cubic zinc-blende AlN with 8.33% of the cations substituted by Fe, stress-free, one quasi-random Al44Fe4N48 cell
functional: DFT-PBEsol
remark: not checked against measurements
lattice parameter a: 4.387 Å